DFT results

* tetragonal Co1 Pd1 Pt1 V1 (#119), Rh atom occupying a Co lattice site (Rh<sub>Co</sub>), 1-in-8 replacement: BEEF-vdW (remark: doubtful: it includes the strain energy of another functional's geometry) substitution energy -0.34 eV
* trigonal Al1 C1 Nb1 Zr1 (#164), (11-20)-oriented surface, 8.0 Å thick film: DFT (r2SCAN) mean distance to the nearest neighbour 2.299 Å, distance between the film's outermost nuclei 6.593 Å, shortest distance between two atoms 2.085 Å
* cubic Ba3 O1 Sc1 (#221): DFT (r2SCAN) Poisson's ratio (Hill average) 0.310, longitudinal speed of sound in a polycrystal 3.106 km/s, transverse speed of sound in a polycrystal 1.630 km/s, elastic Debye temperature 165.9 K
* tetragonal Ir2 Mo5 Ti1 (#115), neutral vacancy on the Mo sublattice (VMo) (next to 2 Ti), 32-atom supercell, referenced to the pure elements: DFT-PBEsol formation energy 2.19 eV